Task: estimate the r2SCAN+rVV10 result for the reaction Ru(dmbd)(CO)2* + H2 → RuH(CO)2(dmbd·H)* on β-Si3N4(0001) with 6.0 OH and 6.0 NH per nm², carrying the product of Ru(dmbd)(CO)3 → Ru(dmbd)(CO)2* + CO (surface cell area 1.50 nm²) (remark: not checked against measurements; a lower path may exist; the saddle may be that of another motion; the slab has a lower form).
Answer: activation energy Ea referenced to the adsorbed state 0.88 eV and ETS relative to the separated reactants 0.80 eV

Q: What does HSE06-D3(BJ)//r2SCAN+rVV10 give for the etch step (*Si)2(*SiH)GeH + HF(g) → (*Si)(*SiH)GeHF + *SiH (HF breaking the Ge-Si back bond) on Si0.5Ge0.5(100)-(2×1) with its dimer atoms each bearing one H (initial Ge site coordination: 1 H at 1.54 Å + 3 Si at 2.40/2.41/2.44 Å, A_cell = 1.22 nm²) (remark: r2SCAN+rVV10 missed its lab check on barriers; a lower path may exist; one random arrangement of the alloy)?
A: The activation energy Ea, referenced to the adsorbed state is 1.97 eV, the transition state energy with respect to the separated reactants is 1.78 eV, the Eb,rev is 1.35 eV and the effective activation energy Ea,eff (largest uphill climb from any state to a later one) is 1.97 eV.

Q: What does HSE06-D3(BJ)//r2SCAN+rVV10 give for the reaction MoOF4 → MoOF4* (in which the surface's Si-H bond parts) on Si(100)-(2×1), with one H on each dimer atom (1.18 nm² cell) (remark: r2SCAN+rVV10 missed its lab check on barriers; a higher saddle may lie on the way; a spin crossing wasn't calculated; an electron probably moves on adsorption; its electronic state is in doubt; the path was followed in a higher electronic state)?
A: The activation energy Ea referenced to the adsorbed state is 1.27 eV.

Q: What does optB88-vdW//r2SCAN+rVV10 give for the reaction C2H5O* + H2 → EtOH + H* at a full inhibitor layer of ethanol (bound by EtOH + OH* → C2H5O* + H2O; 5.4 per nm²) on amorphous Al2O3 surface with an OH density of 7.2 nm⁻² (surface cell area 1.11 nm²) (remark: r2SCAN+rVV10 missed its lab check on layers' densities and losses; one patch of a glass that a learned potential made; the reference surface relaxed to a lower form; the slab has a lower form)?
A: The activation energy Ea referenced to the adsorbed state is 1.51 eV, the ETS relative to the separated reactants is 1.42 eV, the energy of the adsorbed products relative to the separated reactants is 1.34 eV, the reaction energy to the fully separated products, referenced to the separated reactants is 2.14 eV and the E_des of the gaseous product is 0.80 eV.

Task: estimate the ωB97M-V//r2SCAN+rVV10 result for the reaction O-H* + WF6 → O-WF5* + HF on methylated amorphous SiO2 with 2.8 × 10¹⁴ Si-CH3/cm² and 1.4 × 10¹⁴ OH/cm² (SiOCH model) (surface cell area 1.45 nm²) (remark: r2SCAN+rVV10 missed its lab check on barriers; one patch of a glass that a learned potential made; the slab may have a lower form).
Answer: activation energy Ea referenced to the adsorbed state 0.93 eV and ETS relative to the separated reactants 0.43 eV

Q: What does HSE06-D3(BJ)//r2SCAN+rVV10 give for the reaction F* + aniline → NHPh* + HF on amorphous HfO2 surface with 6.7 F atoms per nm² (surface cell area 1.19 nm²) (remark: r2SCAN+rVV10 missed its lab check on barriers; includes a rearrangement of the surface; one patch of a glass that a learned potential made; the slab has a lower form)?
A: The activation energy Ea referenced to the adsorbed state is 2.12 eV.

Q: What does r2SCAN+rVV10 give for the reaction N-H* + RuCp2 → N-Ru(C5H5)* + CpH (RuCp2 = bis(cyclopentadienyl)ruthenium) on AlN(0001) surface terminated by NH2 on three quarters of the top Al and by NH3 on the remaining quarter (surface cell area 1.00 nm²) (remark: this method missed its lab check on barriers; the polar slab has an unscreened field)?
A: The activation energy Ea referenced to the adsorbed state is 3.63 eV and the ETS relative to the separated reactants is 3.06 eV.

Q: What does r2SCAN+rVV10 give for the reaction Mg(C5H5)2(g) + H* → MgC5H5* + C5H6(g) (exchange with a surface group; the molecule's C atom bonds to the surface group's H atom, and the rest of the molecule stays on the surface) at a surface Ga atom on H-terminated Al0.25Ga0.75N(0001) (75% H coverage of the top-layer atoms, lateral cell area 1.04 nm²) (remark: not checked against measurements; a higher saddle may lie on the way; a lower path may exist; crowded by its periodic images; one random arrangement of the alloy; other bonds change too)?
A: The activation energy relative to the initial point of the path is 1.09 eV, the ETS relative to separated reactants is -0.01 eV and the energy barrier of the reverse surface reaction, from adsorbed products is 0.14 eV.